## substitutional F on the O site in amorphous In-Ga-O (In:Ga = 3:1), at an O site originally bonded to Ga at 1.97 Å, In at 2.12 Å, In at 2.19 Å, In at 2.32 Å
DD-PBE0 results
remark: a learned potential made the glass; not checked against measurements; one site in one model
energy change on filling the oxygen vacancy from ½F<sub>2</sub> (charge +2 before and +1 after, Fermi level at the conduction band edge, negative if favourable): -4.21 eV

## the aqueous equilibrium [Zn(H2O)6]²⁺ + C3H3N2⁻ ⇌ [Zn(C3H4N2)(OH)(H2O)3]⁺ + 2 H2O, ligand, in any protonation state: imidazole
ωB97M-V/C-PCM//B3LYP-D4 with no outer waters results
remark: the same calculation in ωB97M-V/SMD missed its lab check
log K for binding at 25 °C: 16.0

## free-standing ZrO<sub>2</sub> slab (parent phase: polar orthorhombic Pca21, orientation: (001), cation layers: 6), polar axis c, with 1 × (O replaced by 2 Cl) on each face per 27 Å² cell, faces named by its polarization as cut
one-shot HSE06 on r²SCAN+rVV10 orbitals and geometries results
remark: not checked against measurements; the film left that phase as it relaxed, and what it became depends on the search; rough, as the bare film leaves this phase
substitution energy per O replaced with 2 Cl, relative to the clean slab, with HCl as reactant and H<sub>2</sub>O as by-product (negative if exothermic): -0.841 eV

## OH/NH-terminated β-Si<sub>3</sub>N<sub>4</sub>(0001) (6.0 OH/nm², 6.0 NH/nm²), etch step (*N)2(*NH)Si(OH) + HF(g) → (*N)2(*NH)SiF + H2O(g) (HF replacing OH, with a neighbouring group of the surface as the proton's relay), 1.50 nm² cell
RPBE//r²SCAN+rVV10 results
remark: r2SCAN+rVV10 missed its lab check on barriers; a higher saddle may lie on the way; the saddle covers only a later part of the step; the saddle covers only part of the step; the surface is metastable, as it has a lower form
backward activation energy E<sub>a</sub>,b (adsorbed products as reference): 2.18 eV

## loss of one Cl atom from adsorbed SiHCl to the surface, forming SiH* and Cl*, on Si-terminated Mo<sub>3</sub>Si(110)
optB88-vdW//rev-vdW-DF2 results
remark: the same calculation in rev-vdW-DF2 missed its lab check
energy barrier for the surface reaction from the adsorbed initial state: 0.38 eV

## In-Ga-O in the amorphous phase (In:Ga at. ratio 1:1), O atom (bonded to 2 In and 1 Ga; 3.57 Å from the defect) at interstitial H (charge -1; as a hydroxyl; nearest metals Ga at 2.5 Å, In at 2.6 Å, Ga at 2.8 Å, In at 3.2 Å and In at 3.3 Å)
HSE06 on r²SCAN geometries results
remark: such values missed their lab check; a learned potential made the glass; metals trap two of the electrons, and in HSE06 such forms are almost never as stable as charge +1
C_Q (e²qQ/h) of ¹⁷O: 6.10 MHz

## cobalt–bismuth neutral-atom pair in isolation, lowest electronic state found, relative to the separate atoms
scalar-relativistic LDA results
remark: not checked against measurements; lacks spin-orbit coupling, which matters here
interaction potential at an internuclear distance of 1.6 Å: 9.493 eV
interaction potential at an internuclear distance of 1.8 Å: 1.219 eV
interaction potential at an internuclear distance of 2 Å: -1.867 eV
interaction potential at an internuclear distance of 2.2 Å: -2.948 eV

## gas-phase dissociative ionization e⁻ + APTES → CH3CH2OSi(O)(OCH2CH3)CH2CH2CH2NH2⁺ (rearranged) + C2H5 + 2 e⁻, parent molecule: (3-aminopropyl)triethoxysilane
r²SCAN-D4//ωB97X-D3(BJ) results
remark: not checked against measurements
thermochemical onset at 0 K: 7.74 eV

## bare (100) face of TiN, MoF6 adsorbed on a full inhibitor layer of butylphosphonic acid (bound by BuPO3H2 → PC4H10O3* + ½ H2; 5.6 per nm²), less one molecule per cell,, 1.78 nm² cell
r²SCAN+rVV10 results
remark: it binds more strongly between the inhibitors; the adsorbed precursor is ionized, so this holds only at about one per cell
minimum F(molecule)–H(inhibitor) distance: 2.23 Å
vertical position of the precursor's Mo atom relative to the topmost non-hydrogen atom of the unperturbed layer, positive above: -0.3 Å
Q<sub>Bader</sub>(adsorbate): -0.85 e

## thermal atomic layer deposition of Rh on Rh(211) using [RhCl(PF₃)₂]2 and O₂, doses: 10 Pa for 2 s then 100 Pa for 10 s, with 5 s purges
a mean-field microkinetic model on rev-vdW-DF2 (worse than guessing on published processes) results
remark: this model missed its lab check; every site acts as a step edge in the model; saturation is unsure, as dense layers rebuild the surface; no growth of Rh, with solid RhO2 favoured; that may be false, as this functional puts deposition too far uphill
net GPC (Rh, 200 °C): 0.00 atoms/nm²
net GPC (Rh, 300 °C): 0.00 atoms/nm²

## interstitial H in amorphous In-Ga-Zn oxide (In:Ga:Zn = 1:1:4), mean over sites, Fermi level at the conduction band minimum, against ½H2
HSE06 (relaxed in HSE06) results
remark: a learned potential made the glass; not checked against measurements
charged-state formation energy (q = +1): -0.61 eV
formation energy E<sub>form</sub> at net charge -1, using only hydride-type structures at net charge -1: 0.94 eV

## the 180° domain wall on (31-40) in wurtzite BN, an IDB* with a kink every 3½ cells, whose step moves those kinks, at -4% biaxial strain across the polar axis
HSE06 on r²SCAN+rVV10 geometries results
remark: not checked against measurements
domain wall energy density: 1088.1 mJ/m²